crystal & space group & system & theory & remark & result \\
\hline
zinc-blende GaAs & F-43m & Pt$_\text{Ga}$ center, charge -2, spin 1/2, about Cs symmetry, nucleus: Ga with 4 As at 2.44 to 2.48 Å, 4.02 Å from the atom with the most spin, mean of 2 alike & HSE06 hybrid DFT & - & net spin on the atom (in its Voronoi cell) 0.019 electrons; net s spin on the atom (in its PAW sphere) 0.003 electrons; net p spin on the atom (in its PAW sphere) 0.004 electrons; net d spin on the atom (in its PAW sphere) 0.005 electrons \\
reaction Si3H8* → SiH3SiH2* + SiH3* on Co/Si-terminated CoSi(100) precovered with 1.9 (EtCp) per nm² & - & lateral cell area: 1.56 nm² & r2SCAN+rVV10//rev-vdW-DF2 & the same calculation in rev-vdW-DF2 missed its lab check on clean surfaces' barriers; the slab's lower magnetic state isn't used & reverse activation barrier from the separately adsorbed products 1.63 eV; energy of the transition state relative to the gas-phase reactant -2.87 eV \\